Relaxed structures from a DFT study of the reaction Ge2H5* + H* → GeH2* + GeH4(g) (elimination from an adsorbed fragment; the group's GeH3 leaves with the other site's H, and its Ge atom bonds to that site) at the two atoms of one dimer (Ge-Ge2H5 and Ge-H) on otherwise H-covered Si(001)-2×1

They can include metastable forms, forms that only their symmetry keeps from distorting, and reference structures, such as a clean host or a free molecule. Many lattices were held, and may come from another functional. Learned potentials proposed many of the starting structures, and made any amorphous part.

A slab (4 Ge, 52 H and 110 Si atoms), relaxed in r2SCAN+rVV10 with the first 64 atoms held:
166
Lattice="15.3748 0 0 0 15.3748 0 0 0 27.5" pbc="T T F"
H 1.922 0.789 6
H 5.766 0.789 6
H 9.609 0.789 6
H 13.453 0.789 6
H 1.922 3.055 6
H 5.766 3.055 6
H 9.609 3.055 6
H 13.453 3.055 6
H 1.922 4.633 6
H 5.766 4.633 6
H 9.609 4.633 6
H 13.453 4.633 6
H 1.922 6.899 6
H 5.766 6.899 6
H 9.609 6.899 6
H 13.453 6.899 6
H 1.922 8.476 6
H 5.766 8.476 6
H 9.609 8.476 6
H 13.453 8.476 6
H 1.922 10.742 6
H 5.766 10.742 6
H 9.609 10.742 6
H 13.453 10.742 6
H 1.922 12.32 6
H 5.766 12.32 6
H 9.609 12.32 6
H 13.453 12.32 6
H 1.922 14.586 6
H 5.766 14.586 6
H 9.609 14.586 6
H 13.453 14.586 6
Si 1.922 1.922 6.968
Si 5.766 1.922 6.968
Si 9.609 1.922 6.968
Si 13.453 1.922 6.968
Si 1.922 5.766 6.968
Si 5.766 5.766 6.968
Si 9.609 5.766 6.968
Si 13.453 5.766 6.968
Si 1.922 9.609 6.968
Si 5.766 9.609 6.968
Si 9.609 9.609 6.968
Si 13.453 9.609 6.968
Si 1.922 13.453 6.968
Si 5.766 13.453 6.968
Si 9.609 13.453 6.968
Si 13.453 13.453 6.968
Si 0 1.922 8.327
Si 3.844 1.922 8.327
Si 7.687 1.922 8.327
Si 11.531 1.922 8.327
Si 0 5.766 8.327
Si 3.844 5.766 8.327
Si 7.687 5.766 8.327
Si 11.531 5.766 8.327
Si 0 9.609 8.327
Si 3.844 9.609 8.327
Si 7.687 9.609 8.327
Si 11.531 9.609 8.327
Si 0 13.453 8.327
Si 3.844 13.453 8.327
Si 7.687 13.453 8.327
Si 11.531 13.453 8.327
Si 3.876 0 9.682
Si 7.654 0 9.681
Si 11.565 0 9.682
Si 15.343 0 9.682
Si 3.876 3.843 9.681
Si 7.656 3.844 9.683
Si 11.563 3.844 9.683
Si 15.343 3.843 9.682
Si 3.878 7.687 9.684
Si 7.657 7.687 9.685
Si 11.563 7.687 9.685
Si 15.342 7.687 9.684
Si 3.876 11.532 9.681
Si 7.656 11.531 9.683
Si 11.566 11.532 9.681
Si 15.344 11.531 9.682
Si 1.922 -0.001 10.955
Si 9.61 0.001 10.952
Si 1.922 3.843 10.955
Si 9.61 3.845 10.957
Si 1.923 7.687 10.956
Si 9.611 7.687 10.961
Si 1.923 11.53 10.956
Si 9.612 11.533 10.953
Si 5.765 0 11.122
Si 13.454 0 11.123
Si 5.764 3.841 11.119
Si 13.454 3.843 11.121
Si 5.767 7.687 11.124
Si 13.451 7.688 11.126
Si 5.764 11.533 11.119
Si 13.455 11.532 11.122
Si 1.923 1.921 12.269
Si 9.61 1.921 12.267
Si 1.923 5.765 12.269
Si 9.609 5.765 12.277
Si 1.925 9.609 12.27
Si 9.616 9.613 12.27
Si 1.924 13.452 12.269
Si 9.611 13.455 12.266
Si 5.766 1.921 12.522
Si 13.455 1.921 12.523
Si 5.762 5.76 12.52
Si 13.454 5.762 12.525
Si 5.764 9.614 12.52
Si 13.456 9.612 12.525
Si 5.766 13.453 12.522
Si 13.455 13.453 12.523
Si 7.797 9.633 13.745
Si 0.111 1.921 13.762
Si 3.735 1.921 13.761
Si 7.798 1.916 13.759
Si 11.422 1.916 13.76
Si 7.788 5.741 13.757
Si 11.424 5.742 13.765
Si 0.111 5.764 13.762
Si 3.734 5.764 13.762
Si 0.112 9.609 13.763
Si 3.737 9.608 13.765
Si 11.426 9.634 13.764
Si 0.112 13.452 13.763
Si 3.736 13.452 13.762
Si 7.798 13.457 13.759
Si 11.422 13.458 13.759
Si 0.72 -0.001 14.98
Si 3.128 0 14.979
Si 8.407 -0.001 14.979
Si 10.814 0 14.979
Si 0.72 3.843 14.981
Si 3.128 3.842 14.981
Si 8.403 3.83 14.983
Si 10.812 3.829 14.984
Si 0.719 7.686 14.979
Si 3.127 7.685 14.981
Ge 8.334 7.69 15.037
Ge 10.836 7.687 15.028
Si 0.721 11.531 14.981
Si 3.129 11.531 14.982
Si 8.405 11.54 14.98
Si 10.813 11.546 14.985
H 0.186 -0.001 16.374
H 3.661 0.001 16.373
H 7.871 -0.001 16.372
H 11.349 0 16.372
H 0.186 3.842 16.374
H 3.662 3.843 16.374
H 7.867 3.829 16.376
H 11.346 3.83 16.378
H 0.185 7.686 16.373
H 3.655 7.681 16.377
H 0.186 11.531 16.375
H 3.663 11.532 16.376
H 7.862 11.535 16.371
H 11.351 11.549 16.377
H 11.401 7.687 16.46
H 6.173 8.804 17.185
Ge 7.367 7.845 17.254
H 6.844 6.478 17.705
H 9.74 9.866 18.157
Ge 9.024 8.672 18.787
H 10.055 7.581 19.065
H 8.399 9.112 20.109

A slab (4 Ge, 52 H and 110 Si atoms), relaxed in r2SCAN+rVV10 with the first 64 atoms held:
166
Lattice="15.3748 0 0 0 15.3748 0 0 0 27.5" pbc="T T F"
H 1.922 0.789 6
H 5.766 0.789 6
H 9.609 0.789 6
H 13.453 0.789 6
H 1.922 3.055 6
H 5.766 3.055 6
H 9.609 3.055 6
H 13.453 3.055 6
H 1.922 4.633 6
H 5.766 4.633 6
H 9.609 4.633 6
H 13.453 4.633 6
H 1.922 6.899 6
H 5.766 6.899 6
H 9.609 6.899 6
H 13.453 6.899 6
H 1.922 8.476 6
H 5.766 8.476 6
H 9.609 8.476 6
H 13.453 8.476 6
H 1.922 10.742 6
H 5.766 10.742 6
H 9.609 10.742 6
H 13.453 10.742 6
H 1.922 12.32 6
H 5.766 12.32 6
H 9.609 12.32 6
H 13.453 12.32 6
H 1.922 14.586 6
H 5.766 14.586 6
H 9.609 14.586 6
H 13.453 14.586 6
Si 1.922 1.922 6.968
Si 5.766 1.922 6.968
Si 9.609 1.922 6.968
Si 13.453 1.922 6.968
Si 1.922 5.766 6.968
Si 5.766 5.766 6.968
Si 9.609 5.766 6.968
Si 13.453 5.766 6.968
Si 1.922 9.609 6.968
Si 5.766 9.609 6.968
Si 9.609 9.609 6.968
Si 13.453 9.609 6.968
Si 1.922 13.453 6.968
Si 5.766 13.453 6.968
Si 9.609 13.453 6.968
Si 13.453 13.453 6.968
Si 0 1.922 8.327
Si 3.844 1.922 8.327
Si 7.687 1.922 8.327
Si 11.531 1.922 8.327
Si 0 5.766 8.327
Si 3.844 5.766 8.327
Si 7.687 5.766 8.327
Si 11.531 5.766 8.327
Si 0 9.609 8.327
Si 3.844 9.609 8.327
Si 7.687 9.609 8.327
Si 11.531 9.609 8.327
Si 0 13.453 8.327
Si 3.844 13.453 8.327
Si 7.687 13.453 8.327
Si 11.531 13.453 8.327
Si 3.875 0 9.682
Si 7.654 0 9.682
Si 11.564 0 9.682
Si 15.342 0 9.683
Si 3.874 3.843 9.681
Si 7.655 3.843 9.682
Si 11.563 3.843 9.683
Si 15.342 3.843 9.683
Si 3.877 7.687 9.683
Si 7.657 7.687 9.685
Si 11.563 7.687 9.685
Si 15.341 7.687 9.685
Si 3.875 11.532 9.68
Si 7.656 11.531 9.682
Si 11.566 11.532 9.681
Si 15.343 11.531 9.682
Si 1.922 -0.001 10.956
Si 9.609 0.001 10.953
Si 1.921 3.843 10.955
Si 9.608 3.845 10.956
Si 1.922 7.687 10.956
Si 9.611 7.688 10.962
Si 1.922 11.53 10.955
Si 9.612 11.534 10.952
Si 5.764 -0.001 11.121
Si 13.453 0 11.123
Si 5.763 3.839 11.118
Si 13.453 3.843 11.123
Si 5.767 7.687 11.123
Si 13.451 7.687 11.128
Si 5.764 11.534 11.118
Si 13.454 11.532 11.122
Si 1.921 1.921 12.269
Si 9.609 1.922 12.267
Si 1.921 5.765 12.269
Si 9.608 5.764 12.276
Si 1.924 9.608 12.27
Si 9.618 9.615 12.269
Si 1.922 13.452 12.269
Si 9.609 13.454 12.267
Si 5.764 1.92 12.522
Si 13.452 1.921 12.525
Si 5.76 5.759 12.517
Si 13.452 5.762 12.527
Si 5.764 9.614 12.517
Si 13.454 9.613 12.527
Si 5.764 13.453 12.522
Si 13.453 13.453 12.524
Si 7.797 9.634 13.741
Si 0.11 1.921 13.763
Si 3.734 1.92 13.762
Si 7.795 1.914 13.758
Si 11.419 1.916 13.761
Si 7.785 5.738 13.754
Si 11.421 5.74 13.766
Si 0.11 5.763 13.764
Si 3.734 5.762 13.761
Si 0.112 9.61 13.763
Si 3.737 9.609 13.763
Si 11.425 9.635 13.767
Si 0.11 13.452 13.763
Si 3.734 13.452 13.762
Si 7.795 13.457 13.759
Si 11.42 13.458 13.759
Si 0.718 -0.001 14.98
Si 3.126 -0.001 14.98
Si 10.811 -0.001 14.98
Si 0.72 3.842 14.982
Si 3.128 3.841 14.981
Si 8.399 3.829 14.982
Si 10.807 3.828 14.986
Si 0.72 7.686 14.98
Si 3.128 7.685 14.978
Ge 8.33 7.689 15.029
Ge 10.831 7.687 15.026
Si 0.721 11.531 14.982
Si 3.129 11.53 14.982
Si 8.402 11.54 14.979
Si 10.81 11.547 14.986
Si 8.404 15.373 14.979
H 0.185 -0.001 16.375
H 3.66 0 16.374
H 11.346 -0.001 16.373
H 0.186 3.842 16.376
H 3.665 3.845 16.375
H 7.859 3.828 16.374
H 11.339 3.83 16.381
H 0.188 7.687 16.375
H 3.657 7.684 16.373
H 0.187 11.529 16.376
H 3.667 11.528 16.375
H 7.856 11.538 16.37
H 11.347 11.554 16.379
H 7.867 15.373 16.372
H 11.392 7.685 16.459
Ge 7.367 7.857 17.244
H 6.151 8.788 17.161
H 6.876 6.489 17.726
H 9.783 9.872 18.034
Ge 9.019 8.755 18.743
H 10.012 7.661 19.125
H 8.393 9.32 20.017

A slab (4 Ge, 52 H and 110 Si atoms), relaxed in r2SCAN+rVV10 with the first 64 atoms held:
166
Lattice="15.3748 0 0 0 15.3748 0 0 0 27.5" pbc="T T F"
H 1.922 0.789 6
H 5.766 0.789 6
H 9.609 0.789 6
H 13.453 0.789 6
H 1.922 3.055 6
H 5.766 3.055 6
H 9.609 3.055 6
H 13.453 3.055 6
H 1.922 4.633 6
H 5.766 4.633 6
H 9.609 4.633 6
H 13.453 4.633 6
H 1.922 6.899 6
H 5.766 6.899 6
H 9.609 6.899 6
H 13.453 6.899 6
H 1.922 8.476 6
H 5.766 8.476 6
H 9.609 8.476 6
H 13.453 8.476 6
H 1.922 10.742 6
H 5.766 10.742 6
H 9.609 10.742 6
H 13.453 10.742 6
H 1.922 12.32 6
H 5.766 12.32 6
H 9.609 12.32 6
H 13.453 12.32 6
H 1.922 14.586 6
H 5.766 14.586 6
H 9.609 14.586 6
H 13.453 14.586 6
Si 1.922 1.922 6.968
Si 5.766 1.922 6.968
Si 9.609 1.922 6.968
Si 13.453 1.922 6.968
Si 1.922 5.766 6.968
Si 5.766 5.766 6.968
Si 9.609 5.766 6.968
Si 13.453 5.766 6.968
Si 1.922 9.609 6.968
Si 5.766 9.609 6.968
Si 9.609 9.609 6.968
Si 13.453 9.609 6.968
Si 1.922 13.453 6.968
Si 5.766 13.453 6.968
Si 9.609 13.453 6.968
Si 13.453 13.453 6.968
Si 0 1.922 8.327
Si 3.844 1.922 8.327
Si 7.687 1.922 8.327
Si 11.531 1.922 8.327
Si 0 5.766 8.327
Si 3.844 5.766 8.327
Si 7.687 5.766 8.327
Si 11.531 5.766 8.327
Si 0 9.609 8.327
Si 3.844 9.609 8.327
Si 7.687 9.609 8.327
Si 11.531 9.609 8.327
Si 0 13.453 8.327
Si 3.844 13.453 8.327
Si 7.687 13.453 8.327
Si 11.531 13.453 8.327
Si 3.875 0 9.681
Si 7.653 0 9.68
Si 11.566 0 9.68
Si 15.343 0 9.682
Si 3.876 3.843 9.68
Si 7.656 3.843 9.682
Si 11.565 3.843 9.682
Si 15.342 3.844 9.683
Si 3.878 7.688 9.684
Si 7.658 7.688 9.686
Si 11.562 7.688 9.686
Si 15.34 7.688 9.686
Si 3.876 11.531 9.681
Si 7.657 11.531 9.683
Si 11.564 11.531 9.683
Si 15.342 11.531 9.683
Si 9.609 0.002 10.948
Si 1.922 0 10.955
Si 1.922 3.844 10.955
Si 9.611 3.846 10.954
Si 1.922 7.687 10.955
Si 9.611 7.689 10.964
Si 1.922 11.53 10.955
Si 9.611 11.527 10.958
Si 5.764 0.001 11.119
Si 13.454 0 11.122
Si 5.764 3.842 11.118
Si 13.454 3.844 11.123
Si 5.768 7.688 11.125
Si 13.45 7.688 11.13
Si 5.765 11.532 11.119
Si 13.453 11.53 11.124
Si 1.923 1.922 12.269
Si 9.609 1.921 12.263
Si 1.923 5.766 12.269
Si 9.608 5.764 12.274
Si 1.923 9.609 12.27
Si 9.607 9.609 12.283
Si 1.922 13.453 12.269
Si 9.609 13.456 12.26
Si 5.765 1.921 12.52
Si 13.453 1.922 12.524
Si 5.771 5.76 12.518
Si 13.451 5.763 12.529
Si 5.77 9.614 12.523
Si 13.45 9.611 12.533
Si 5.764 13.455 12.518
Si 13.454 13.454 12.522
Si 7.796 13.462 13.75
Si 0.111 1.922 13.763
Si 3.736 1.922 13.761
Si 7.797 1.919 13.755
Si 11.419 1.916 13.757
Si 11.418 5.741 13.765
Si 0.112 5.765 13.764
Si 3.74 5.763 13.757
Si 7.796 5.761 13.756
Si 0.112 9.609 13.765
Si 3.739 9.611 13.76
Si 7.794 9.616 13.767
Si 11.418 9.628 13.777
Si 0.11 13.453 13.762
Si 3.735 13.453 13.761
Si 11.42 13.462 13.753
Si 0.72 0 14.979
Si 3.127 0 14.979
Si 8.403 0.002 14.974
Si 10.81 0 14.976
Si 0.723 3.843 14.981
Si 3.131 3.845 14.98
Si 8.396 3.839 14.973
Si 10.804 3.827 14.982
Si 0.724 7.687 14.983
Si 3.134 7.686 14.975
Ge 10.813 7.677 15.039
Si 0.722 11.531 14.981
Si 3.13 11.531 14.98
Si 8.393 11.546 14.972
Si 10.805 11.553 14.979
Ge 8.298 7.685 15.106
H 0.186 0 16.374
H 3.661 0 16.373
H 11.346 -0.001 16.369
H 0.189 3.843 16.376
H 7.857 3.832 16.366
H 11.34 3.823 16.375
H 3.669 3.851 16.373
H 0.192 7.686 16.378
H 3.676 7.686 16.369
H 0.188 11.532 16.375
H 3.665 11.53 16.374
H 7.848 11.572 16.363
H 11.346 11.571 16.372
H 7.867 15.373 16.367
H 11.399 7.668 16.467
Ge 6.993 7.506 17.239
H 6.664 9.06 17.251
H 9.622 9.817 17.263
H 8.37 7.796 18.347
Ge 9.181 9.185 18.565
H 10.356 8.62 19.353
H 8.3 10.082 19.415

A slab (4 Ge, 52 H and 110 Si atoms), relaxed in r2SCAN+rVV10 with the first 64 atoms held:
166
Lattice="15.3748 0 0 0 15.3748 0 0 0 27.5" pbc="T T F"
H 1.922 0.789 6
H 5.766 0.789 6
H 9.609 0.789 6
H 13.453 0.789 6
H 1.922 3.055 6
H 5.766 3.055 6
H 9.609 3.055 6
H 13.453 3.055 6
H 1.922 4.633 6
H 5.766 4.633 6
H 9.609 4.633 6
H 13.453 4.633 6
H 1.922 6.899 6
H 5.766 6.899 6
H 9.609 6.899 6
H 13.453 6.899 6
H 1.922 8.476 6
H 5.766 8.476 6
H 9.609 8.476 6
H 13.453 8.476 6
H 1.922 10.742 6
H 5.766 10.742 6
H 9.609 10.742 6
H 13.453 10.742 6
H 1.922 12.32 6
H 5.766 12.32 6
H 9.609 12.32 6
H 13.453 12.32 6
H 1.922 14.586 6
H 5.766 14.586 6
H 9.609 14.586 6
H 13.453 14.586 6
Si 1.922 1.922 6.968
Si 5.766 1.922 6.968
Si 9.609 1.922 6.968
Si 13.453 1.922 6.968
Si 1.922 5.766 6.968
Si 5.766 5.766 6.968
Si 9.609 5.766 6.968
Si 13.453 5.766 6.968
Si 1.922 9.609 6.968
Si 5.766 9.609 6.968
Si 9.609 9.609 6.968
Si 13.453 9.609 6.968
Si 1.922 13.453 6.968
Si 5.766 13.453 6.968
Si 9.609 13.453 6.968
Si 13.453 13.453 6.968
Si 0 1.922 8.327
Si 3.844 1.922 8.327
Si 7.687 1.922 8.327
Si 11.531 1.922 8.327
Si 0 5.766 8.327
Si 3.844 5.766 8.327
Si 7.687 5.766 8.327
Si 11.531 5.766 8.327
Si 0 9.609 8.327
Si 3.844 9.609 8.327
Si 7.687 9.609 8.327
Si 11.531 9.609 8.327
Si 0 13.453 8.327
Si 3.844 13.453 8.327
Si 7.687 13.453 8.327
Si 11.531 13.453 8.327
Si 3.876 0 9.682
Si 7.655 0 9.682
Si 11.564 0 9.682
Si 15.342 0 9.683
Si 3.876 3.843 9.681
Si 7.655 3.843 9.681
Si 11.565 3.842 9.681
Si 15.343 3.844 9.683
Si 3.878 7.688 9.683
Si 7.657 7.688 9.684
Si 11.563 7.688 9.684
Si 15.341 7.687 9.685
Si 3.876 11.532 9.681
Si 7.656 11.531 9.683
Si 11.563 11.531 9.683
Si 15.342 11.531 9.682
Si 1.922 0.001 10.955
Si 9.61 0.001 10.954
Si 1.923 3.845 10.956
Si 9.611 3.842 10.951
Si 1.923 7.687 10.955
Si 9.611 7.689 10.959
Si 1.922 11.532 10.954
Si 9.609 11.528 10.958
Si 5.765 0.001 11.121
Si 13.453 0.001 11.124
Si 5.765 3.842 11.12
Si 13.454 3.843 11.122
Si 5.767 7.688 11.123
Si 13.451 7.688 11.126
Si 5.765 11.533 11.12
Si 13.453 11.532 11.122
Si 1.923 1.923 12.269
Si 9.609 1.922 12.269
Si 1.926 5.766 12.271
Si 9.609 5.762 12.264
Si 1.922 9.61 12.268
Si 9.606 9.608 12.279
Si 1.922 13.453 12.269
Si 9.609 13.453 12.266
Si 5.766 1.922 12.522
Si 13.453 1.923 12.526
Si 5.771 5.762 12.519
Si 13.454 5.763 12.525
Si 5.768 9.613 12.52
Si 13.452 9.613 12.526
Si 5.765 13.454 12.52
Si 13.453 13.453 12.524
Si 7.803 5.766 13.748
Si 0.111 1.923 13.763
Si 3.736 1.923 13.762
Si 7.796 1.92 13.762
Si 11.42 1.919 13.764
Si 11.419 5.742 13.754
Si 0.112 5.765 13.763
Si 3.742 5.766 13.763
Si 0.11 9.61 13.762
Si 3.737 9.611 13.758
Si 7.792 9.614 13.765
Si 11.421 9.633 13.766
Si 0.11 13.454 13.762
Si 3.735 13.454 13.76
Si 7.796 13.458 13.757
Si 11.42 13.459 13.761
Si 0.72 0.001 14.98
Si 3.127 0.001 14.979
Si 8.403 0 14.978
Si 10.81 0 14.98
Si 0.723 3.845 14.981
Si 3.131 3.846 14.982
Si 8.397 3.846 14.971
Si 10.805 3.836 14.982
Si 0.72 7.689 14.98
Si 3.129 7.689 14.976
Ge 10.827 7.684 15.022
Si 0.72 11.532 14.98
Si 3.128 11.532 14.978
Si 8.396 11.538 14.976
Si 10.804 11.546 14.983
Ge 8.309 7.683 15.105
H 0.187 0 16.374
H 3.661 0 16.373
H 11.344 -0.001 16.375
H 0.189 3.845 16.375
H 3.667 3.847 16.376
H 7.864 3.855 16.367
H 11.335 3.852 16.379
H 0.187 7.689 16.375
H 3.663 7.695 16.373
H 11.448 7.661 16.434
H 0.188 11.531 16.374
H 3.661 11.532 16.372
H 7.863 11.549 16.371
H 11.337 11.545 16.379
H 7.868 15.372 16.372
Ge 6.871 7.551 17.148
H 7.139 9.052 17.59
H 9.859 9.033 18.067
H 8.171 6.995 18.236
Ge 9.327 7.906 18.922
H 10.368 6.817 19.148
H 8.7 8.377 20.223

A slab (4 Ge, 52 H and 110 Si atoms), relaxed in r2SCAN+rVV10 with the first 64 atoms held:
166
Lattice="15.3748 0 0 0 15.3748 0 0 0 27.5" pbc="T T F"
H 1.922 0.789 6
H 5.766 0.789 6
H 9.609 0.789 6
H 13.453 0.789 6
H 1.922 3.055 6
H 5.766 3.055 6
H 9.609 3.055 6
H 13.453 3.055 6
H 1.922 4.633 6
H 5.766 4.633 6
H 9.609 4.633 6
H 13.453 4.633 6
H 1.922 6.899 6
H 5.766 6.899 6
H 9.609 6.899 6
H 13.453 6.899 6
H 1.922 8.476 6
H 5.766 8.476 6
H 9.609 8.476 6
H 13.453 8.476 6
H 1.922 10.742 6
H 5.766 10.742 6
H 9.609 10.742 6
H 13.453 10.742 6
H 1.922 12.32 6
H 5.766 12.32 6
H 9.609 12.32 6
H 13.453 12.32 6
H 1.922 14.586 6
H 5.766 14.586 6
H 9.609 14.586 6
H 13.453 14.586 6
Si 1.922 1.922 6.968
Si 5.766 1.922 6.968
Si 9.609 1.922 6.968
Si 13.453 1.922 6.968
Si 1.922 5.766 6.968
Si 5.766 5.766 6.968
Si 9.609 5.766 6.968
Si 13.453 5.766 6.968
Si 1.922 9.609 6.968
Si 5.766 9.609 6.968
Si 9.609 9.609 6.968
Si 13.453 9.609 6.968
Si 1.922 13.453 6.968
Si 5.766 13.453 6.968
Si 9.609 13.453 6.968
Si 13.453 13.453 6.968
Si 0 1.922 8.327
Si 3.844 1.922 8.327
Si 7.687 1.922 8.327
Si 11.531 1.922 8.327
Si 0 5.766 8.327
Si 3.844 5.766 8.327
Si 7.687 5.766 8.327
Si 11.531 5.766 8.327
Si 0 9.609 8.327
Si 3.844 9.609 8.327
Si 7.687 9.609 8.327
Si 11.531 9.609 8.327
Si 0 13.453 8.327
Si 3.844 13.453 8.327
Si 7.687 13.453 8.327
Si 11.531 13.453 8.327
Si 3.876 0 9.682
Si 7.653 0 9.682
Si 11.564 0 9.683
Si 15.342 0 9.684
Si 3.877 3.842 9.679
Si 7.657 3.845 9.686
Si 11.563 3.845 9.684
Si 15.348 3.842 9.679
Si 3.88 7.687 9.683
Si 7.654 7.687 9.687
Si 11.56 7.687 9.685
Si 15.346 7.687 9.683
Si 3.877 11.533 9.679
Si 7.655 11.53 9.684
Si 11.563 11.53 9.684
Si 15.348 11.533 9.678
Si 1.922 0 10.955
Si 9.609 -0.001 10.952
Si 1.925 3.843 10.955
Si 9.612 3.847 10.964
Si 1.925 7.687 10.956
Si 9.609 7.687 10.966
Si 1.925 11.531 10.954
Si 9.61 11.53 10.961
Si 5.764 -0.001 11.122
Si 13.453 -0.001 11.124
Si 5.763 3.84 11.118
Si 13.459 3.835 11.114
Si 5.765 7.687 11.129
Si 13.453 7.686 11.118
Si 5.762 11.534 11.118
Si 13.46 11.541 11.111
Si 1.923 1.921 12.269
Si 9.606 1.919 12.268
Si 1.928 5.764 12.269
Si 9.588 5.772 12.293
Si 1.928 9.61 12.268
Si 9.581 9.605 12.286
Si 1.924 13.453 12.269
Si 9.608 13.454 12.271
Si 5.765 1.92 12.521
Si 13.455 1.921 12.525
Si 5.763 5.755 12.519
Si 13.478 5.757 12.508
Si 5.762 9.619 12.519
Si 13.479 9.618 12.503
Si 5.766 13.453 12.522
Si 13.454 13.453 12.526
Si 11.457 9.682 13.731
Si 0.112 1.921 13.763
Si 3.735 1.922 13.762
Si 7.795 1.918 13.761
Si 11.419 1.912 13.758
Si 11.46 5.695 13.751
Si 0.119 5.763 13.764
Si 3.738 5.765 13.764
Si 7.771 5.772 13.781
Si 0.119 9.612 13.762
Si 3.737 9.609 13.764
Si 7.77 9.598 13.782
Si 7.797 13.449 13.763
Si 0.112 13.453 13.762
Si 3.736 13.452 13.762
Si 11.42 13.456 13.764
Ge 10.618 7.694 14.739
Si 0.72 -0.001 14.98
Si 3.128 -0.001 14.98
Si 10.808 -0.001 14.982
Si 0.722 3.84 14.982
Si 3.13 3.843 14.982
Si 8.381 3.841 14.983
Si 10.788 3.814 14.991
Si 0.731 7.688 14.974
Si 3.139 7.687 14.987
Si 0.722 11.533 14.981
Si 3.129 11.53 14.982
Si 8.383 11.526 14.988
Si 10.791 11.549 14.992
Si 8.401 15.372 14.978
Ge 8.137 7.684 15.209
H 0.185 -0.001 16.374
H 3.66 0 16.374
H 7.868 -0.001 16.372
H 11.347 0.003 16.374
H 0.183 3.843 16.374
H 3.662 3.841 16.376
H 7.859 3.824 16.379
H 11.341 3.821 16.376
H 0.196 7.689 16.368
H 3.657 7.688 16.384
H 0.182 11.529 16.373
H 3.662 11.533 16.375
H 7.862 11.547 16.384
H 11.35 11.522 16.377
H 11.015 7.848 16.523
H 13.256 7.863 17.5
Ge 7.548 7.696 17.604
H 8.724 6.639 17.838
Ge 11.825 7.463 17.838
H 8.529 8.943 17.754
H 11.66 5.967 18.009
H 11.204 8.292 18.941

A slab (4 Ge, 52 H and 110 Si atoms), relaxed in r2SCAN+rVV10 with the first 64 atoms held:
166
Lattice="15.3748 0 0 0 15.3748 0 0 0 27.5" pbc="T T F"
H 1.922 0.789 6
H 5.766 0.789 6
H 9.609 0.789 6
H 13.453 0.789 6
H 1.922 3.055 6
H 5.766 3.055 6
H 9.609 3.055 6
H 13.453 3.055 6
H 1.922 4.633 6
H 5.766 4.633 6
H 9.609 4.633 6
H 13.453 4.633 6
H 1.922 6.899 6
H 5.766 6.899 6
H 9.609 6.899 6
H 13.453 6.899 6
H 1.922 8.476 6
H 5.766 8.476 6
H 9.609 8.476 6
H 13.453 8.476 6
H 1.922 10.742 6
H 5.766 10.742 6
H 9.609 10.742 6
H 13.453 10.742 6
H 1.922 12.32 6
H 5.766 12.32 6
H 9.609 12.32 6
H 13.453 12.32 6
H 1.922 14.586 6
H 5.766 14.586 6
H 9.609 14.586 6
H 13.453 14.586 6
Si 1.922 1.922 6.968
Si 5.766 1.922 6.968
Si 9.609 1.922 6.968
Si 13.453 1.922 6.968
Si 1.922 5.766 6.968
Si 5.766 5.766 6.968
Si 9.609 5.766 6.968
Si 13.453 5.766 6.968
Si 1.922 9.609 6.968
Si 5.766 9.609 6.968
Si 9.609 9.609 6.968
Si 13.453 9.609 6.968
Si 1.922 13.453 6.968
Si 5.766 13.453 6.968
Si 9.609 13.453 6.968
Si 13.453 13.453 6.968
Si 0 1.922 8.327
Si 3.844 1.922 8.327
Si 7.687 1.922 8.327
Si 11.531 1.922 8.327
Si 0 5.766 8.327
Si 3.844 5.766 8.327
Si 7.687 5.766 8.327
Si 11.531 5.766 8.327
Si 0 9.609 8.327
Si 3.844 9.609 8.327
Si 7.687 9.609 8.327
Si 11.531 9.609 8.327
Si 0 13.453 8.327
Si 3.844 13.453 8.327
Si 7.687 13.453 8.327
Si 11.531 13.453 8.327
Si 3.875 0 9.683
Si 7.653 0 9.683
Si 11.563 0 9.683
Si 15.341 0 9.684
Si 3.876 3.842 9.68
Si 7.655 3.844 9.684
Si 11.564 3.844 9.682
Si 15.347 3.842 9.679
Si 3.878 7.687 9.684
Si 7.652 7.687 9.686
Si 11.558 7.687 9.686
Si 15.344 7.687 9.683
Si 3.876 11.532 9.68
Si 7.655 11.531 9.683
Si 11.564 11.53 9.682
Si 15.348 11.533 9.679
Si 1.921 0 10.956
Si 9.608 0 10.955
Si 1.924 3.843 10.955
Si 9.611 3.844 10.958
Si 1.923 7.687 10.956
Si 9.605 7.687 10.965
Si 1.924 11.531 10.956
Si 9.611 11.53 10.959
Si 5.763 0 11.123
Si 13.451 0 11.125
Si 5.762 3.84 11.118
Si 13.459 3.835 11.113
Si 5.763 7.687 11.129
Si 13.451 7.687 11.12
Si 5.763 11.534 11.119
Si 13.459 11.54 11.113
Si 1.922 1.922 12.27
Si 9.606 1.921 12.269
Si 1.926 5.765 12.269
Si 9.579 5.767 12.285
Si 1.925 9.609 12.27
Si 9.577 9.607 12.286
Si 1.922 13.453 12.27
Si 9.606 13.454 12.27
Si 5.765 1.921 12.523
Si 13.452 1.922 12.527
Si 5.763 5.755 12.52
Si 13.474 5.756 12.507
Si 5.762 9.619 12.521
Si 13.475 9.619 12.507
Si 5.765 13.453 12.523
Si 13.452 13.453 12.527
Si 11.45 5.692 13.736
Si 11.449 9.683 13.733
Si 0.109 1.921 13.763
Si 3.734 1.922 13.763
Si 7.795 1.922 13.763
Si 11.417 1.917 13.764
Si 0.116 5.762 13.764
Si 3.737 5.764 13.762
Si 7.769 5.774 13.783
Si 0.116 9.611 13.767
Si 3.736 9.61 13.763
Si 7.768 9.6 13.787
Si 0.109 13.453 13.763
Si 3.734 13.452 13.763
Si 7.795 13.452 13.763
Si 11.417 13.459 13.764
Ge 10.606 7.689 14.723
Si 0.719 0 14.981
Si 3.126 0 14.98
Si 8.399 0 14.978
Si 10.806 0.001 14.982
Si 0.72 3.841 14.983
Si 3.128 3.844 14.983
Si 8.376 3.845 14.988
Si 10.784 3.823 14.993
Si 0.739 7.686 14.974
Si 3.144 7.686 14.984
Si 0.72 11.534 14.983
Si 3.128 11.53 14.984
Si 8.377 11.53 14.99
Si 10.785 11.552 14.992
Ge 8.134 7.685 15.215
H 0.183 -0.001 16.375
H 3.659 0.001 16.374
H 7.866 0 16.372
H 11.345 0.001 16.374
H 0.175 3.849 16.373
H 3.661 3.843 16.377
H 7.854 3.827 16.384
H 11.343 3.849 16.377
H 0.228 7.681 16.377
H 3.66 7.687 16.382
H 0.176 11.527 16.374
H 3.66 11.531 16.378
H 7.856 11.55 16.387
H 11.346 11.523 16.375
H 11.021 7.686 16.537
H 13.215 8.842 16.733
H 13.052 6.333 17.006
Ge 12.419 7.681 17.303
Ge 7.578 7.63 17.617
H 8.696 6.502 17.77
H 8.628 8.812 17.821
H 12.025 7.868 18.756
